Compound; Space group; Functional; Result
Al1 In2 Sr2; C2/m, No. 12; r²SCAN; "ωp 2.63 eV; root-mean-square Fermi velocity 4.39 ×10⁵ m/s; bulk resistivity × electron mean free path 33.2 ×10⁻¹⁶ Ω m²; min. plasma freq. 1.63 eV; maximum Drude plasma frequency 3.52 eV; resistivity–mean free path product along the best axis 18.4 ×10⁻¹⁶ Ω m²"
La3 N6 Np1 Y2; C2/m, No. 12; r²SCAN; net spin moment 0.00 μ_B/atom